| Compound | Symmetry | Case | experiment | Method | Remark | Surface energy per unit area [J/m²] |
|---|---|---|---|---|---|---|
| MoRu | Pm-3m | (110) surface, 13.2 Å film | - | PET-OMat-S (machine-learned potential) | doubtful: the cells may differ in a second way, such as a distortion that only some of them made, so their differences needn't come from the stated change | 1.16 |
| Mg2ZnO3 (11-20) | P-3m1, #164 | 4.5 Å film | - | SevenNet-0 (machine-learned potential) | - | 2.06 |
| ZnSiN2 (11-20) | P3m1, #156 | 6.1 Å film | - | PET-OMat-S (machine-learned potential) | - | 1.04 |
| Au4Ag | R-3m | (10-11) surface, 10.1 Å film | - | DFT-PBE | - | 0.84 |
| SnS2 (110) | Pa-3, #205 | 9.0 Å film | - | optB88-vdW | - | 0.09 |
| TlAuP2 | R3m | (11-20) surface, 8.1 Å film | - | PBE+D3 | doubtful: it includes the strain energy of another functional's geometry | 0.62 |
| YTaO4 (100) | I-4m2, #119 | 6.0 Å film | - | DFT-PBEsol | doubtful: it includes the strain energy of another functional's geometry | 0.92 |
| hcp Al (11-20) | P63/mmc, #194 | 7.1 Å film | Al (Fm-3m): mean surface energy = 1.14 J/m² (in ultra high vacuum or helium) | PET-OMat-S (machine-learned potential) | - | 0.90 |
| CrTaO4 | I41md | (110) surface, 7.0 Å film | - | PET-OMat-S (machine-learned potential) | - | 1.19 |
| Cd2As3I (001) | C2/c, #15 | 7.8 Å film | - | DFT-PBEsol | - | 0.52 |
| InGaNSb | R3m | (11-20) surface, 5.8 Å film | - | DFT (LDA) | - | 0.59 |
| Ti3Pb | P63/mmc | (0001) surface, 9.5 Å film | - | DFT-PBEsol | - | 1.56 |